According to the Boltzmann equation for a metal (on r2SCAN's electron-phonon coupling, with PBEsol's spin-orbit correction), cubic TaZn₂ in Fd-3m, #227 (spin-orbit: if heavy) has a phonon contribution to the electrical resistivity at 300 K at the r2SCAN level, with any spin-orbit coupling (SOC) correction included of 19.81 μΩ·cm, a minimum over directions of the phonon-limited resistivity ρ at 300 K (r2SCAN, with SOC correction if any) of 19.81 μΩ·cm, a resistivity anisotropy ρ_max/ρ_min (r2SCAN, with any spin-orbit correction) of 1.00, an electronic mean free path ℓ at T = 300 K from r²SCAN, with any spin–orbit coupling correction included of 7.7 nm, a Drude relaxation time at 300 K of 14.7 fs and a r2SCAN square-wire resistivity ρ (w = 8 nm, T = 300 K, any SOC correction included) of 35.9 μΩ·cm.
According to phonons alone in r2SCAN, at 300 K, AlB2-type niobium diboride in P6/mmm, #191 (spin-orbit: if heavy) has a phonon contribution to the electrical resistivity at 300 K at the r2SCAN level, with any spin-orbit coupling (SOC) correction included of 9.95 μΩ·cm and an electronic mean free path ℓ at T = 300 K from r²SCAN, with any spin–orbit coupling correction included of 6.6 nm.
According to phonons alone in r2SCAN, at 300 K, tetragonal NiZnAl₄ in P4/mmm, #123 (spin-orbit: if heavy) has a phonon contribution to the electrical resistivity at 300 K at the r2SCAN level, with any spin-orbit coupling (SOC) correction included of 5.65 μΩ·cm and an electronic mean free path ℓ at T = 300 K from r²SCAN, with any spin–orbit coupling correction included of 19.8 nm.
At the the Boltzmann equation for a metal (on r2SCAN's electron-phonon coupling, with PBEsol's spin-orbit correction) level, rhombohedral HfZrAsTe in R3m, #160 (spin-orbit: if heavy) shows a phonon contribution to the electrical resistivity at 300 K at the r2SCAN level, with any spin-orbit coupling (SOC) correction included of 49.14 μΩ·cm, a minimum over directions of the phonon-limited resistivity ρ at 300 K (r2SCAN, with SOC correction if any) of 41.00 μΩ·cm, a resistivity anisotropy ρ_max/ρ_min (r2SCAN, with any spin-orbit correction) of 1.33, an electronic mean free path ℓ at T = 300 K from r²SCAN, with any spin–orbit coupling correction included of 3.1 nm, a Drude relaxation time at 300 K of 5.3 fs and a r2SCAN square-wire resistivity ρ (w = 8 nm, T = 300 K, any SOC correction included) of 53.7 μΩ·cm.
According to the Boltzmann equation for a metal (on r2SCAN's electron-phonon coupling, with PBEsol's spin-orbit correction), cubic PtCu₇ in Fm-3m, #225 (spin-orbit: if heavy) has a phonon contribution to the electrical resistivity at 300 K at the r2SCAN level, with any spin-orbit coupling (SOC) correction included of 3.59 μΩ·cm, a minimum over directions of the phonon-limited resistivity ρ at 300 K (r2SCAN, with SOC correction if any) of 3.59 μΩ·cm, a resistivity anisotropy ρ_max/ρ_min (r2SCAN, with any spin-orbit correction) of 1.00, an electronic mean free path ℓ at T = 300 K from r²SCAN, with any spin–orbit coupling correction included of 34.9 nm, a Drude relaxation time at 300 K of 40.0 fs and a r2SCAN square-wire resistivity ρ (w = 8 nm, T = 300 K, any SOC correction included) of 18.4 μΩ·cm.
At the the Boltzmann equation for a metal (on r2SCAN's electron-phonon coupling, with PBEsol's spin-orbit correction) level, trigonal Hf₂CBr₂ in P-3m1, #164 (spin-orbit: if heavy) shows a phonon contribution to the electrical resistivity at 300 K at the r2SCAN level, with any spin-orbit coupling (SOC) correction included of 49.08 μΩ·cm, a minimum over directions of the phonon-limited resistivity ρ at 300 K (r2SCAN, with SOC correction if any) of 32.85 μΩ·cm, a resistivity anisotropy ρ_max/ρ_min (r2SCAN, with any spin-orbit correction) of 121.51, an electron mean free path λ (300 K) of 18.3 nm, an electron Drude lifetime τD at T = 300 K from r2SCAN, with spin–orbit correction if any of 24.8 fs and a r2SCAN square-wire resistivity ρ (w = 8 nm, T = 300 K, any SOC correction included) of 56.9 μΩ·cm.
According to phonons alone in r2SCAN, at 300 K, rhombohedral Y₂N in R-3m, #166 (spin-orbit: if heavy) has a phonon contribution to the electrical resistivity at 300 K at the r2SCAN level, with any spin-orbit coupling (SOC) correction included of 45.54 μΩ·cm and an electronic mean free path ℓ at T = 300 K from r²SCAN, with any spin–orbit coupling correction included of 3.8 nm.
At the phonons alone in r2SCAN, at 300 K level, Li5Al4 in P-3m1 (spin-orbit: if heavy) shows a phonon contribution to the electrical resistivity at 300 K at the r2SCAN level, with any spin-orbit coupling (SOC) correction included of 9.98 μΩ·cm and an electronic mean free path ℓ at T = 300 K from r²SCAN, with any spin–orbit coupling correction included of 23.7 nm.
At the the Boltzmann equation for a metal (on r2SCAN's electron-phonon coupling, with PBEsol's spin-orbit correction) level, titanium tin carbide MAX phase (spin-orbit: if heavy) shows a phonon contribution to the electrical resistivity at 300 K at the r2SCAN level, with any spin-orbit coupling (SOC) correction included of 14.31 μΩ·cm, a minimum over directions of the phonon-limited resistivity ρ at 300 K (r2SCAN, with SOC correction if any) of 11.33 μΩ·cm, a resistivity anisotropy ρ_max/ρ_min (r2SCAN, with any spin-orbit correction) of 2.66, an electronic mean free path ℓ at T = 300 K from r²SCAN, with any spin–orbit coupling correction included of 9.8 nm, an electron Drude lifetime τD at T = 300 K from r2SCAN, with spin–orbit correction if any of 16.3 fs and a r2SCAN square-wire resistivity ρ (w = 8 nm, T = 300 K, any SOC correction included) of 20.7 μΩ·cm.
At the phonons alone in r2SCAN, at 300 K level, tetragonal Pd₅CuCd₃ in I4mm, #107 (spin-orbit: if heavy) shows a phonon contribution to the electrical resistivity at 300 K at the r2SCAN level, with any spin-orbit coupling (SOC) correction included of 3.53 μΩ·cm and an electronic mean free path ℓ at T = 300 K from r²SCAN, with any spin–orbit coupling correction included of 37.3 nm.
According to the Boltzmann equation for a metal (on r2SCAN's electron-phonon coupling, with PBEsol's spin-orbit correction), TaVN in P4/nmm (spin-orbit: if heavy) has a phonon contribution to the electrical resistivity at 300 K at the r2SCAN level, with any spin-orbit coupling (SOC) correction included of 14.94 μΩ·cm, a smallest principal value of the phonon-limited resistivity tensor at 300 K of 10.85 μΩ·cm, a ratio of the resistivity along the least conductive direction to that along the most conductive of 5.58, an electronic mean free path ℓ at T = 300 K from r²SCAN, with any spin–orbit coupling correction included of 9.1 nm, an electron Drude lifetime τD at T = 300 K from r2SCAN, with spin–orbit correction if any of 12.8 fs and a r2SCAN square-wire resistivity ρ (w = 8 nm, T = 300 K, any SOC correction included) of 22.7 μΩ·cm.
According to phonons alone in r2SCAN, at 300 K, tetragonal NaCa₂Ga₂N₂F in I4/mmm, #139 (spin-orbit: if heavy) has a phonon contribution to the electrical resistivity at 300 K at the r2SCAN level, with any spin-orbit coupling (SOC) correction included of 16.68 μΩ·cm and an electronic mean free path ℓ at T = 300 K from r²SCAN, with any spin–orbit coupling correction included of 20.2 nm.
According to phonons alone in r2SCAN, at 300 K, rhombohedral Rh₃B₂ in R-3c, #167 (spin-orbit: if heavy) has a phonon contribution to the electrical resistivity at 300 K at the r2SCAN level, with any spin-orbit coupling (SOC) correction included of 14.99 μΩ·cm and an electronic mean free path ℓ at T = 300 K from r²SCAN, with any spin–orbit coupling correction included of 9.0 nm.
According to phonons alone in r2SCAN, at 300 K, hexagonal Sc₃BeB₅ in P-62m, #189 (spin-orbit: if heavy) has a phonon contribution to the electrical resistivity at 300 K at the r2SCAN level, with any spin-orbit coupling (SOC) correction included of 13.86 μΩ·cm and an electronic mean free path ℓ at T = 300 K from r²SCAN, with any spin–orbit coupling correction included of 10.5 nm.
According to phonons alone in r2SCAN, at 300 K, monoclinic Ni₅PdS₄ in C2, #5 (spin-orbit: if heavy) has a phonon contribution to the electrical resistivity at 300 K at the r2SCAN level, with any spin-orbit coupling (SOC) correction included of 38.66 μΩ·cm and an electronic mean free path ℓ at T = 300 K from r²SCAN, with any spin–orbit coupling correction included of 8.1 nm.
According to phonons alone in r2SCAN, at 300 K, tetragonal Li₂Pd₅In₂ in P4/mmm, #123 (spin-orbit: if heavy) has a phonon contribution to the electrical resistivity at 300 K at the r2SCAN level, with any spin-orbit coupling (SOC) correction included of 10.95 μΩ·cm and an electronic mean free path ℓ at T = 300 K from r²SCAN, with any spin–orbit coupling correction included of 15.8 nm.
According to phonons alone in r2SCAN, at 300 K, Ni3Ga2Ge in P-6m2 (spin-orbit: if heavy) has a phonon contribution to the electrical resistivity at 300 K at the r2SCAN level, with any spin-orbit coupling (SOC) correction included of 9.67 μΩ·cm and an electronic mean free path ℓ at T = 300 K from r²SCAN, with any spin–orbit coupling correction included of 12.0 nm.
At the phonons alone in r2SCAN, at 300 K level, tetragonal YCu₄Si₃ in P4/mmm, #123 (spin-orbit: if heavy) shows a phonon contribution to the electrical resistivity at 300 K at the r2SCAN level, with any spin-orbit coupling (SOC) correction included of 8.97 μΩ·cm and an electronic mean free path ℓ at T = 300 K from r²SCAN, with any spin–orbit coupling correction included of 14.3 nm.
At the phonons alone in r2SCAN, at 300 K level, ScZrN2 in P63/mmc (spin-orbit: if heavy) shows a phonon contribution to the electrical resistivity at 300 K at the r2SCAN level, with any spin-orbit coupling (SOC) correction included of 25.30 μΩ·cm and an electronic mean free path ℓ at T = 300 K from r²SCAN, with any spin–orbit coupling correction included of 8.1 nm.
According to the Boltzmann equation for a metal (on r2SCAN's electron-phonon coupling, with PBEsol's spin-orbit correction), La5AuTe4 in I4/mmm (spin-orbit: if heavy) has a phonon contribution to the electrical resistivity at 300 K at the r2SCAN level, with any spin-orbit coupling (SOC) correction included of 105.14 μΩ·cm, a minimum over directions of the phonon-limited resistivity ρ at 300 K (r2SCAN, with SOC correction if any) of 79.76 μΩ·cm, a resistivity anisotropy ρ_max/ρ_min (r2SCAN, with any spin-orbit correction) of 3.62, an electronic mean free path ℓ at T = 300 K from r²SCAN, with any spin–orbit coupling correction included of 3.4 nm, a Drude relaxation time at 300 K of 7.6 fs and a r2SCAN square-wire resistivity ρ (w = 8 nm, T = 300 K, any SOC correction included) of 102.0 μΩ·cm.
At the phonons alone in r2SCAN, at 300 K level, rhombohedral Pd₄Ag₃Zn in R-3m, #166 (spin-orbit: if heavy) shows a phonon contribution to the electrical resistivity at 300 K at the r2SCAN level, with any spin-orbit coupling (SOC) correction included of 2.86 μΩ·cm and an electronic mean free path ℓ at T = 300 K from r²SCAN, with any spin–orbit coupling correction included of 39.9 nm.
According to the Boltzmann equation for a metal (on r2SCAN's electron-phonon coupling, with PBEsol's spin-orbit correction), tetragonal ThRh₂Zn in P4/mmm, #123 (spin-orbit: if heavy) has a phonon contribution to the electrical resistivity at 300 K at the r2SCAN level, with any spin-orbit coupling (SOC) correction included of 29.89 μΩ·cm, a minimum over directions of the phonon-limited resistivity ρ at 300 K (r2SCAN, with SOC correction if any) of 24.45 μΩ·cm, a resistivity anisotropy ρ_max/ρ_min (r2SCAN, with any spin-orbit correction) of 1.38, an electronic mean free path ℓ at T = 300 K from r²SCAN, with any spin–orbit coupling correction included of 13.1 nm, an electron Drude lifetime τD at T = 300 K from r2SCAN, with spin–orbit correction if any of 16.1 fs and a r2SCAN square-wire resistivity ρ (w = 8 nm, T = 300 K, any SOC correction included) of 47.1 μΩ·cm.
According to the Boltzmann equation for a metal (on r2SCAN's electron-phonon coupling, with PBEsol's spin-orbit correction), orthorhombic LuPd₂Ag₂ in Cmmm, #65 (spin-orbit: if heavy) has a phonon contribution to the electrical resistivity at 300 K at the r2SCAN level, with any spin-orbit coupling (SOC) correction included of 6.92 μΩ·cm, a smallest principal value of the phonon-limited resistivity tensor at 300 K of 4.72 μΩ·cm, a ratio of the resistivity along the least conductive direction to that along the most conductive of 2.30, an electronic mean free path ℓ at T = 300 K from r²SCAN, with any spin–orbit coupling correction included of 41.5 nm, an electron Drude lifetime τD at T = 300 K from r2SCAN, with spin–orbit correction if any of 46.6 fs and a r2SCAN square-wire resistivity ρ (w = 8 nm, T = 300 K, any SOC correction included) of 16.2 μΩ·cm.
At the the Boltzmann equation for a metal (on r2SCAN's electron-phonon coupling, with PBEsol's spin-orbit correction) level, rhombohedral Pd₃TeSe₃ in R3m, #160 (spin-orbit: if heavy) shows a phonon contribution to the electrical resistivity at 300 K at the r2SCAN level, with any spin-orbit coupling (SOC) correction included of 23.74 μΩ·cm, a minimum over directions of the phonon-limited resistivity ρ at 300 K (r2SCAN, with SOC correction if any) of 18.74 μΩ·cm, a resistivity anisotropy ρ_max/ρ_min (r2SCAN, with any spin-orbit correction) of 2.71, an electronic mean free path ℓ at T = 300 K from r²SCAN, with any spin–orbit coupling correction included of 7.5 nm, an electron Drude lifetime τD at T = 300 K from r2SCAN, with spin–orbit correction if any of 10.8 fs and a r2SCAN square-wire resistivity ρ (w = 8 nm, T = 300 K, any SOC correction included) of 33.6 μΩ·cm.